CuCo2Ta3 (space group #123) by r²SCAN -> crystallographic density Dx 14.17 g/cc, mean nearest-neighbour (NN) spacing 2.664 angstrom, lattice constant a 2.777 angstrom, c 11.01 angstrom, Ta-site bond distance averaged over the first neighbor shell 2.823 angstrom
TiRbBr3 (space group #194) by PET-OMat-S (machine-learned potential) -> volume per atom 31.5 Å3/atom
BeCaO2 (space group I-42d), +0.5% biaxial strain in the (001) plane by DD-PBE0 -> calculated smallest direct gap 7.569 eV, median energy of optical excitations 12.66 eV
TiSHCl (space group #160) by B1WC -> calculated smallest direct gap 2.442 eV
La2STeH2 (space group P-3m1) by HSE (remark: doubtful) -> calculated bandgap energy 2.50 eV
NbTi3C2N2 (space group #166) by PET-OMAD-S (machine-learned potential) -> volume per atom 9.9 Å3/atom
Ga5NiLu (space group #123), (001) in-plane biaxial strain of +4.5% by r²SCAN -> mean density of states in a window of roughly ±0.2 eV centred on EF 0.372 states/eV per atom, strain-induced change in total energy 33.45 meV per atom, mean in-plane stress σ∥ (positive = tensile) 6.651 GPa
B11 AuTi (space group #129), +0.8% [001] uniaxial strain by GGA-PBEsol -> mean density of states in a window of roughly ±0.2 eV centred on EF 0.509 states/eV per atom, mean Fermi speed 4.046 10⁵ m/s, strain-induced change in total energy 0.395 meV per atom, σ_uniaxial (tensile > 0) 0.927 GPa